| Crystal | System | Method | Remark | Result |
|---|---|---|---|---|
| SiO2(101) (α-cristobalite, 4.9 single silanols/nm²) | reaction O-Al(OH)(OiPr)* + H2O → O-Al(OH)2* + iPrOH (co-reactant's ligand exchange; following O-H* + AlMe2(OiPr) → O-AlMe(OiPr)* + CH4 and then O-AlMe(OiPr)* + H2O → O-Al(OH)(OiPr)* + CH4; the grafted Al is bonded to one O and one OH of the surface), 1.63 nm² supercell | transition-state theory on r2SCAN+rVV10 | this method missed its lab check on barriers; the products lie above the transition state | log10 of the rate constant of crossing the barrier in s⁻¹ (from the adsorbed state, 100 °C) 10.0; log10 of the rate constant of crossing the barrier in s⁻¹ (from the adsorbed state, 200 °C) 10.6; log10 of the rate constant of crossing the barrier in s⁻¹ (from the adsorbed state, 300 °C) 10.9; log10 of the rate constant of crossing the barrier in s⁻¹ (from the adsorbed state, 400 °C) 11.2 |
| a-InZnO (In:Zn = 1:5) | Zn atom (bonded to 4 O; 2.35 Å from the defect) (the lower in coupling of 2 such) at interstitial H (charge -1; as a hydroxyl; nearest metals Zn at 2.3 Å, Zn at 2.3 Å, Zn at 2.6 Å, In at 2.6 Å and In at 2.6 Å) | r²SCAN | such values missed their lab check; a learned potential made the glass; metals trap two of the electrons, and in HSE06 such forms are almost never as stable as charge +1 | quadrupole coupling C_Q of ⁶⁷Zn -29.7 MHz; field-gradient asymmetry η 0.71 |